DFT results

hydroxylated m-HfO2(-111) (2.3 terminal OH and 2.3 μ-OH per nm²), gain peak (mostly the O-H stretch of OH bonded to two Hf) in the infrared difference spectrum (after less before, reacting groups only, field normal to the surface, 20 cm-1 line width) of the step O-H* + O-MoO2Cl* → (O)2MoO2* + HCl (earlier: MoO2Cl2 binds at O-H and loses Cl as HCl), 1.3 nm² surface cell
functional: r2SCAN+rVV10
remark: such values missed their lab check in r2SCAN+rVV10; other bonds also changed, which the equation doesn't show; the product may have lower forms
harmonic wavenumber: 3836 cm-1

Co_6/TiO2(110) (rutile, clean surface), lowest-energy geometry found, no chemical reaction with the support
functional: r2SCAN+rVV10
remark: this method missed its lab check; depends on the slab's thickness; the reference is hcp Co, though this method puts fcc lower
energy per atom relative to the bulk metal: 1.54 eV